compound  symmetry  case  method  θ_D from the mean sound velocity [K]
Sr4SeTe3  Cmmm, orthorhombic  in the Ca4SeTe3 lattice  DFT (r2SCAN)  255.3